DFT results

Compound; Space group; Theory; Remark; Formation energy from the elements [eV atom⁻¹]
A15 AuV3; -; PET-OMAD-S (machine-learned potential); -; -0.1
Cr3Fe3Ir2N2; Fmmm; r2SCAN; doubtful: the run may have ended in a false, metastable or unconverged electronic or spin state; -0.1